Simulation summary

Calculations on tetragonal Fe-Co-Zn compound Fe2CoZn (space group P4/mmm, tetragonal) with r2SCAN meta-GGA yield a resistivity–mean free path product along the worst axis of 15.8 ×10⁻¹⁶ Ω m² and a charge-current spin polarization Pj of 27 %.
With r2SCAN meta-GGA, we obtain for tetragonal Cu3BSe4 (space group I-42m, tetragonal) a resistivity–mean free path product along the worst axis of 20.8 ×10⁻¹⁶ Ω m².
Calculations on In8Ga3Sn4 (space group P-4m2) with r2SCAN meta-GGA yield a resistivity–mean free path product along the worst axis of 16.2 ×10⁻¹⁶ Ω m².
With r2SCAN meta-GGA, we obtain for Ba2Ag7Ga2 (space group C2/m) a resistivity–mean free path product along the worst axis of 29.1 ×10⁻¹⁶ Ω m².
Calculations on monoclinic La4BiAs2P (space group P2/m, monoclinic) with r2SCAN+rVV10 yield a resistivity–mean free path product along the worst axis of 535 ×10⁻¹⁶ Ω m².
Calculations on Y2NiIrAl4 (space group Amm2) with r2SCAN meta-GGA yield a resistivity–mean free path product along the worst axis of 26.6 ×10⁻¹⁶ Ω m².
Calculations on orthorhombic copper selenide (Cu2Se3) (space group Fdd2, orthorhombic) with r2SCAN meta-GGA yield a resistivity–mean free path product along the worst axis of 77.4 ×10⁻¹⁶ Ω m².
Calculations on Ta3Cu (space group Cmmm) with r2SCAN meta-GGA yield a resistivity–mean free path product along the worst axis of 11.9 ×10⁻¹⁶ Ω m².
With r2SCAN meta-GGA, we obtain for Sr5Si7 (space group P-62m) a resistivity–mean free path product along the worst axis of 296 ×10⁻¹⁶ Ω m².
With r2SCAN meta-GGA, we obtain for hexagonal Y-Ni-Cu compound YNi3Cu2 (space group P6/mmm, hexagonal) a resistivity–mean free path product along the worst axis of 13.0 ×10⁻¹⁶ Ω m².
With r2SCAN meta-GGA, we obtain for tetragonal Mg-Ni-Pt compound MgNiPt2 (space group I4/mmm, tetragonal) a resistivity–mean free path product along the worst axis of 13.2 ×10⁻¹⁶ Ω m² and a charge-current spin polarization Pj of 57 %.
Calculations on orthorhombic Y-Ir-Zn compound YIrZn (space group Pnma, orthorhombic) with r2SCAN meta-GGA yield a resistivity–mean free path product along the worst axis of 24.4 ×10⁻¹⁶ Ω m².
With r2SCAN meta-GGA, we obtain for rhombohedral Ca-La-Mg compound Ca2LaMg9 (space group R-3m, rhombohedral) a resistivity–mean free path product along the worst axis of 20.4 ×10⁻¹⁶ Ω m².
With r2SCAN meta-GGA, we obtain for MgHf4Ir5 (space group P4/mmm) a resistivity–mean free path product along the worst axis of 126 ×10⁻¹⁶ Ω m².
Calculations on tetragonal neptunium americium oxide (NpAm4O10) (space group I4/mmm, tetragonal) with r2SCAN meta-GGA yield a resistivity–mean free path product along the worst axis of 82.0 ×10⁻¹⁶ Ω m² and a charge-current spin polarization Pj of 100 %.
Calculations on La2PdSi3 (space group Fmmm) with r2SCAN meta-GGA yield a resistivity–mean free path product along the worst axis of 26.0 ×10⁻¹⁶ Ω m².
With r2SCAN meta-GGA, we obtain for tetragonal Fe-Co compound Fe5Co3 (space group P4/mmm, tetragonal) a resistivity–mean free path product along the worst axis of 13.5 ×10⁻¹⁶ Ω m² and a charge-current spin polarization Pj of 91 %.
Calculations on tetragonal ThMo2Si2C (space group P4/mmm, tetragonal) with r2SCAN meta-GGA yield a resistivity–mean free path product along the worst axis of 16.9 ×10⁻¹⁶ Ω m².
Calculations on tetragonal Y-Mg-Ag compound Y3Mg4Ag (space group P4/mmm, tetragonal) with r2SCAN meta-GGA yield a resistivity–mean free path product along the worst axis of 21.4 ×10⁻¹⁶ Ω m² and a charge-current spin polarization Pj of -29 %.
Calculations on monoclinic Ni8SbAs2 (space group C2/m, monoclinic) with r2SCAN meta-GGA yield a resistivity–mean free path product along the worst axis of 21.8 ×10⁻¹⁶ Ω m².
Calculations on orthorhombic scandium zirconium nitride (Sc2ZrN2) (space group Immm, orthorhombic) with r2SCAN meta-GGA yield a resistivity–mean free path product along the worst axis of 30.2 ×10⁻¹⁶ Ω m².
Calculations on monoclinic Mn-Ni compound MnNi2 (space group C2/m, monoclinic) with r2SCAN meta-GGA yield a resistivity–mean free path product along the worst axis of 13.2 ×10⁻¹⁶ Ω m² and a charge-current spin polarization Pj of 62 %.
With r2SCAN meta-GGA, we obtain for tetragonal Sc-Ru-Al compound Sc3RuAl2 (space group P4/mmm, tetragonal) a resistivity–mean free path product along the worst axis of 22.0 ×10⁻¹⁶ Ω m².
With r2SCAN meta-GGA, we obtain for monoclinic Au-In compound Au5In2 (space group C2/c, monoclinic) a resistivity–mean free path product along the worst axis of 13.5 ×10⁻¹⁶ Ω m².